Computed values

RuH(PF2)(PF3)(a) → Ru(PF2)(PF3)(a) + H(a) on the Ru(0001) facet | rev-vdW-DF2 (remark: this method puts whole depositions too far uphill) | energy of reaction with all species adsorbed separately -0.20 eV
CF4(a) → CF3(a) + F(a) on the Mo(110) facet | r2SCAN+rVV10//rev-vdW-DF2 (remark: not checked against measurements) | energy of reaction with all species adsorbed separately -1.99 eV